First-principles data

When largely disordered Ba on amorphous ZrO2 with 7 O/nm² between them is calculated with DFT (r2SCAN) (remark: a learned potential made the glass; this method failed its lab check), the EWF is 3.548 eV.
When the interface of In₀.₃₇₅Ga₀.₆₂₅As₀.₈₁₂₅Sb₀.₁₈₇₅ with AlAs₁₋ₓSbₓ (x = 0.9375), (001) orientation, at the in-plane lattice constant of GaSb is calculated with HSE06 + SOC, the band offset CBM(AlAs₀.₀₆₂₅Sb₀.₉₃₇₅) − CBM(In₀.₃₇₅Ga₀.₆₂₅As₀.₈₁₂₅Sb₀.₁₈₇₅) is 1.231 eV, the band offset VBM(In₀.₃₇₅Ga₀.₆₂₅As₀.₈₁₂₅Sb₀.₁₈₇₅) − VBM(AlAs₀.₀₆₂₅Sb₀.₉₃₇₅) is 0.185 eV, the calculated E_g(In₀.₃₇₅Ga₀.₆₂₅As₀.₈₁₂₅Sb₀.₁₈₇₅) is 0.085 eV and the calculated E_g(AlAs₀.₀₆₂₅Sb₀.₉₃₇₅) is 1.502 eV.
We ran r²SCAN+rVV10 on Fm-3m KI(100) on R-3m Ge4As2Te7(0001) and found that its work of separation (WoS) is 0.22 J/m2, its shortest interatomic distance across the interface is 3.86 Å and its interfacial dipole is -0.18 eV.
We ran r²SCAN+rVV10 with HSE06 band edges on a cubic HfO₂(110)/cubic CdSe(110) stack and found that its band offset VBM(HfO₂) − VBM(CdSe) is -2.02 eV and its band offset CBM(HfO₂) − CBM(CdSe) is 2.02 eV.